GW (G0W0@PBEsol) gives cubic Cl6 Cs1 K1 Sn1 (F-43m) a calculated VBM–CBM gap of 5.00 eV.
rev-vdW-DF2 predicts that a two-dimensional (2D) nanosheet of rhombohedral Ge1 Sb2 Se1 Te3 (R3m) (1 layer) has an E_f of -0.08 eV/atom.
PBEsol predicts that a (001) thin film of titanium carbide (TiC) (about 13 Å thick) has a cell parameter a of 3.039 angstrom, a mean distance to the closest neighbouring atom of 2.108 angstrom and a thickness d from the bottommost to the topmost atom of 10.80 angstrom.
PBE gives the pyrite-type zinc diselenide(110) surface (4.5 Å film) a calculated VBM–CBM gap of 1.05 eV.
PBE0@PBE predicts that the orthorhombic O4 Si1 Sn1(010) surface (P21212) (9.8 Å film) has a calculated E_g^dir of 4.474 eV.
r2SCAN+D3(BJ) predicts that vanadium on the tungsten site in trigonal Nb1 S1 Se3 W1 (P3m1) (1 in 4) has a substitutional energy of -0.34 eV.
PW91 gives a neutral tin vacancy (V(Sn)) in cassiterite (tin dioxide) (24-atom cell) a total spin moment m_s of the cell of 4 μB and a largest single-site spin moment (m_max) of 0.651 μB.
EAM (force field) gives tetragonal Ag1 Au1 (P4/mmm) a G_H of 34.50 GPa, an isotropic Young's modulus in the Voigt–Reuss–Hill (VRH) scheme of 95.49 GPa, a highest Γ-point phonon frequency of the simulation cell of 168.3 cm⁻¹, a mixing energy relative to Ag and Au in the Fm-3m structure of 1.003 meV atom⁻¹, a Poisson's ratio (Hill) of 0.384 and a polycrystalline longitudinal sound velocity of 3.481 km s⁻¹.
GLLB-SC gives Sc2SbAsSe4Te2 (Pm) a calculated VBM–CBM gap of 0.75 eV.
SevenNet-l3i5 (machine-learned potential) gives a neutral germanium vacancy (V(Ge)) (site 1 of 2) in monoclinic Ge3 N8 Si2 Sn1 (C2) (28-atom cell, from the pure elements) a formation energy E_f of 8.02 eV.
LDA gives monoclinic Al2 Ga3 In3 N8 (Cm) (remark: doubtful: it includes the strain energy of another functional's geometry) an E_f of -0.73 eV/atom.
PBE gives the gamma-nickel(111) surface (8.0 Å film) a work function Φ of 4.97 eV. Experiment gives it a work function of 5.22 eV (fcc, single crystal, (111) face, thermionic emission).
r²SCAN gives trigonal Al3 As2 Ga1 Sb2 (P3m1) a m_h* (harmonic average over directions) of 0.217 m₀ and a ΔH_mix relative to Ga2AsSb (P3m1) and Al2AsSb (P3m1) of 3.019 meV atom⁻¹.
r2SCAN+rVV10 predicts that a two-dimensional (2D) nanosheet of hexagonal molybdenum ditelluride (2 layers) has a cleaving energy of 0.37 J/m^2.
rSCAN gives H2YGaO4 (Pm) (remark: doubtful: it includes the strain energy of another functional's geometry) an E_f of -2.22 eV/atom.
vdW-DF gives the orthorhombic P2 Ta1 V1(100) surface (Imm2) (9.7 Å film) (remark: doubtful: it includes the strain energy of another functional's geometry) a surface formation energy of 2.56 J/m^2.